First-principles data

PET-OMat-S (machine-learned potential) predicts that cubic lithium oxide (space group Fm$\bar{3}$m, No. 225) ((111) plane strained biaxially by +2.4%) has a strain energy of 5.126 meV per atom and a mean in-plane stress σ$_∥$ (positive = tensile) of 3.967 GPa.